Computed values

* AlN2Sc (P4/mmm): SevenNet-l3i5 (machine-learned potential) volume 10.2 Å³/atom
* AlGa2N3 (P3m1), uniaxial strain ∥ [11-20]: -1.5%: LDA volume 10.7 Å³/atom